DFT results

[DFT (r2SCAN)] Li2O [P4/nmm]: density = 2.08 g/cm³, energy above competing phases = 68 meV/atom, cohesive energy = 3.91 eV/atom; vs observed: Li2O (Fm-3m): density 2.013 g/cm³ (given as specific gravity), cohesive energy 4.033 eV per atom
[DFT (r2SCAN)] MnGaSiN3 [Cc]: density = 4.92 g/cm³, cohesive energy = 5.06 eV/atom
[DFT (r2SCAN)] Cu3BSe3 [R3]: density = 5.49 g/cm³, energy above competing phases = 185 meV/atom, cohesive energy = 3.66 eV/atom
[DFT (PBE)] VB2 [P6_3/mmc]: density = 4.81 g/cm³, cohesive energy = 6.61 eV/atom, states at Fermi level = 0.20 per eV per atom; vs observed: VB2 (hexagonal, P6/mmm): density 5.07 g/cm³ (theoretical density), cohesive energy 6.43 eV per atom (atomization energy from thermochemical data at 298 K)
[r²SCAN+U] Ni6CoO7 [R3m]: density = 6.54 g/cm³, energy above competing phases = 54 meV/atom
[DFT (PBE)] NbRhSb [Pnma]: density = 9.77 g/cm³, energy above competing phases = 95 meV/atom, cohesive energy = 5.46 eV/atom, states at Fermi level = 0.72 per eV per atom
[DFT (PBE)] ScHfTi [P-6m2]: density = 7.18 g/cm³, energy above competing phases = 87 meV/atom, cohesive energy = 5.19 eV/atom, states at Fermi level = 1.18 per eV per atom
[DFT (r2SCAN)] RaF2 [Fm-3m]: density = 6.72 g/cm³, cohesive energy = 5.15 eV/atom; vs observed: density 6.7 g/cm³ (cubic, 298 K)
[DFT (PBE)] rocksalt PrAs: density = 6.35 g/cm³, energy above competing phases = -323 meV/atom, states at Fermi level = 0.112 per eV per atom; vs observed: density 6.606 g/cm³ (NaCl type)
[DFT (r2SCAN)] K3Cu3As2 [R-3m]: density = 3.89 g/cm³, energy above competing phases = -18 meV/atom, cohesive energy = 2.89 eV/atom
[r²SCAN+rVV10] g-C3N4 [P-6m2]: density = 2.52 g/cm³, energy above competing phases = 329 meV/atom, cohesive energy = 5.74 eV/atom; vs observed: C3N4 (cubic (c-C3N4), primitive): density 2.62 g/cm³ (X-ray density, recovered to ambient, X-ray diffraction)
[r²SCAN+rVV10] chalcopyrite CuGaTe2: density = 5.99 g/cm³, energy above competing phases = -33 meV/atom, cohesive energy = 3.36 eV/atom; vs observed: density 5.99 g/cm³ (chalcopyrite), cohesive energy 3.239 eV per atom (heat of atomization)